PET-OMAD-S (machine-learned potential) predicts that Al3GaSbAs3 (R3m) (under uniaxial strain of -1.2% in the [1-100] direction) has an energy relative to the unstrained structure of 0.929 meV per atom and an applied uniaxial stress (σ > 0 for tension) of -1.034 GPa.